Compound, Space group, Method, Conduction-band density of states effective mass [m_0], Electron effective mass in the lightest direction [m_0], Electron effective mass in the heaviest direction [m_0], Splitting between the lowest and next conduction bands at the conduction band minimum [eV], "m*_DOS,h [m_0]", Lowest hole effective mass in any crystal direction [m_0]
F8SbTl, "P-1, #2", r²SCAN, 0.79, 0.75, 0.84, 3.23, 16.90, 4.46
vacancy-ordered double perovskite Br6Cs2Zr, "Fm-3m, #225", r²SCAN, 6.98, 2.09, 2.09, 0.47, 6.42, 1.69
InNaO4Sn, "Pnma, #62", r²SCAN+rVV10, 0.27, 0.25, 0.30, 1.95, 10.64, 1.01
wolframite-type MgO4W, "P2/c, #13", r²SCAN, 2.92, 2.01, 6.39, 0.56, 7.99, 2.38